First-principles data

1. c-boron nitride, Mg on the B site next to interstitial H, charge 0, nearly C3v symmetry, local vibrational mode: the only one, mainly a stretch of N-H: RPBE at r2SCAN's lattice harmonic wavenumber 3475 cm-1
2. reaction Mo(PhMe)2* → Mo(cyclo[C(CH2)CHCHCHCHCH])(PhMe)* + H* on Mo(110) precovered with 9.1 O per nm², slab area 1.75 × 10⁻¹⁴ cm² per cell: harmonic transition-state theory on optB88-vdW//rev-vdW-DF2 (remark: the same calculation in rev-vdW-DF2 missed its lab check on clean surfaces' barriers; the barrier may be too high, as the path starts above the reactants' lowest state; the layer rearranges into a higher form than its reference, and a lower one may exist) log10 of the backward rate constant in s⁻¹ (300 °C, per site at unit coverages) -9.1
3. gas-phase proton-transfer reaction Ta(CH3O)3F2 + CH3OH → Ta(CH3O)4F + HF: PW6B95-D3(BJ)//ωB97X-D3(BJ) (remark: the same calculation in ωB97M-V missed its lab check on transition metals' reaction enthalpies) reaction enthalpy at 298 K 30.2 kJ/mol
4. hydrogen-terminated silicon (110) with one Si-H bond per top-layer atom, etch step (*Si)(*SiH)2SiI + HI(g) → (*SiH)2SiI2 + *SiH (HI breaking the Si-Si back bond), simulation box with 1.25 nm² in-plane area: rev-vdW-DF2//r2SCAN+rVV10 (remark: not checked against measurements) adsorption energy before reaction (negative if bound) -0.22 eV, reaction energy (from the separated reactants to the product) -0.33 eV
5. OH-terminated m-HfO2(-111) (terminal OH: 2.3 nm⁻², bridging OH: 2.3 nm⁻²), N atom (bonded to 2 C and Zr; accepting an H bond from O; one of 2 alike) of intact adsorbed ZrCp(NMe2)3, adsorbed at an areal density of 0.76/nm²: r2SCAN ΔSCF on r2SCAN+rVV10 geometries (remark: not checked against measurements) core-level N 1s binding-energy shift (relative to N bonded to 2 C and Zr in gaseous ZrCp(NMe2)3, a mean over 3 such atoms) 0.32 eV, initial-state part of the N 1s shift (relative to N bonded to 2 C and Zr in gaseous ZrCp(NMe2)3, a mean over 3 such atoms) 1.31 eV, final-state (screening) part of the N 1s shift (relative to N bonded to 2 C and Zr in gaseous ZrCp(NMe2)3, a mean over 3 such atoms) -0.99 eV
6. the reaction H2* + Cl* → HCl* + H* on Si-terminated C54-TiSi2(111) precovered with 10.3 Cl per nm², 1.36 nm² cell: rev-vdW-DF2 (remark: this method missed its lab check on clean surfaces' barriers; the layer has a lower arrangement that the search missed; the barrier may be far too high, as the path may not begin at the reactant's lowest pose; the surface itself rearranges; may include a further rebuilding of the surface; a lower path, on which other bonds change too, may exist) energy of the transition state less that on the clean surface, both relative to the gas 0.94 eV
7. SiBr3CH3* → SiBr2CH3* + Br* on Si-terminated ZrSi2(021) (c < a < b): RPBE//rev-vdW-DF2 (remark: not checked against measurements) reaction energy (each species adsorbed separately) -1.25 eV
8. β-gallium sesquioxide (C2/m, no. 12), Ca on the Ga site next to F on the O site, charge-state-specific ground-state geometry: HSE06 (remark: the supercell may bias an open shell's anisotropy; not checked against measurements) lowest principal value of the elastic dipole (positive if it expands the crystal) (charge +1, Fermi level at the valence band top) 12.6 eV, middle principal value of the elastic dipole (positive if it expands the crystal) (charge +1, Fermi level at the valence band top) 17.1 eV, highest principal value of the elastic dipole (positive if it expands the crystal) (charge +1, Fermi level at the valence band top) 18.2 eV
9. 3C-SiC crystal (F-43m) with 1.5×10²¹ manganese atoms per cubic centimeter incorporated on 3.12% of its silicon sites, neutral dopants in a periodic supercell, undoped r2SCAN lattice parameters, without SOC: r2SCAN (remark: not checked against measurements) calculated mean energy of the majority-spin impurity band in the gap (above the valence band edge) 1.47 eV, calculated bottom of the majority-spin impurity band in the gap (above the valence band edge) 1.26 eV, calculated top of the majority-spin impurity band in the gap (above the valence band edge) 1.63 eV, filling of the majority-spin impurity band in the gap 33 %, share on Mn of the majority-spin impurity band in the gap 47 %, share on Mn's neighbors of the majority-spin impurity band in the gap 25 %
10. disilicon dinitride oxide, O PKA, sinoite, lattice axes ordered c < b < a, site with 2 bonds to Si, 200-atom cell, 0 K, primary knock-on directed roughly 3° off one of its bonds, towards the atom at its other end, 3° from the nearest bond direction, 84° from the c axis, line passing 0.1 Å from the Si atom 1.6 Å ahead: r2SCAN molecular dynamics (remark: this method missed its lab check in oxides; the pseudopotentials are a few % off in the closest collision; a lower window of damage may have been missed) threshold displacement energy (for any lasting damage) 49.1 eV, threshold displacement energy (for a Frenkel pair, not necessarily of the struck atom) 49.1 eV
11. 3C-carborundum, Cu on the Si site, 3C polytype, charge +1, spin 1, about C3v symmetry, nucleus: C with 3 Si at 1.87 to 1.89 Å and 1 Cu at 2.00 Å, 2.0 Å from the atom with the most spin, mean of 3 alike: DD-PBE0 on HSE06 geometries isotropic ¹³C hyperfine coupling a 21.9 MHz, axial ¹³C hyperfine coupling b (A∥ = a + 2b) 16.3 MHz, net spin on the atom (in its Voronoi cell) 0.356 electrons
12. wurtzite ZnO(10-10), initially bare, with O replaced by 2 Cl at 1.5 per nm², recoil ejection of ZnCl from the surface, ZnCl with its bridging ligands kicked collectively along the outward normal, 2 Zn–O + 1 Zn–Cl + 2 Cl–Zn bonds to the surface, Zn depth 2.85 Å below the top atom, cell area 1.34 nm², 0 K: HSE06 on r2SCAN geometries (remark: not checked against measurements) frozen-atom removal energy (to take neutral ZnCl far away with every atom frozen) 6.92 eV
13. hafnium(IV) silicate (I41/amd, no. 141), La on the Hf site, spin magnetic moments of 1 and 0 μB in charge states 0 and -1, respectively: HSE06 mass-weighted displacement ΔQ between the charge states (0/-1) 3.78 amu^½ Å, largest displacement of an atom between the charge states (0/-1) 0.45 Å
14. β-Si3N4 (0001) surface without adsorbates, N atom (in C8H21N2Si; bonded to 2 C and Si) of reacted SiH2(NEt2)2 (split into C8H21N2Si (on N and Si) and H (on Si)), adsorbed at an areal density of 0.67/nm²: PBEsol ΔSCF on r2SCAN+rVV10 geometries (remark: its lab check passed, but had no case like this; the surface is metastable, as it has a lower form; other products may be lower) core-level N 1s binding energy (from the vacuum level of the adsorbate-free surface, calibrated to one measured line) 404.71 eV, core-level N 1s binding-energy shift (relative to the substrate's own line) 1.90 eV
15. amorphous In-Zn-O with In:Zn = 5:1, O atom (bonded to 2 In and 2 Zn; 3.09 Å from the defect) at an O vacancy holding two H (charge +2; as one H on metal and a hydroxyl; the missing O was bonded to 2 In and 1 Zn; nearest metals Zn at 1.8 Å, In at 2.2 Å, In at 2.5 Å, In at 3.4 Å and In at 3.4 Å): r2SCAN (remark: such values missed their lab check; a learned potential made the glass; the sign means little, as η is near 1) quadrupole coupling C_Q of ¹⁷O 1.36 MHz, field-gradient asymmetry η 0.93
16. wurtzite aluminium nitride, Ag on the Al site, charge -1, spin 1/2, about C3v symmetry, nucleus: Al with 4 N at 1.86 to 1.91 Å, 1.86 Å from the atom with the most spin, mean of 3 alike: DD-PBE0 on HSE06 geometries (remark: the isotropic part lacks core polarization) isotropic ²⁷Al hyperfine coupling a -14.7 MHz, axial ²⁷Al hyperfine coupling b (A∥ = a + 2b) 0.46 MHz